First-principles data

compound, space group, method, energy of mixing from Zr3CN2 and Hf3CN2 in the I4/mmm structure [meV/atom]
C2 Hf3 N4 Zr3, "Amm2, orthorhombic", PBE, 1.189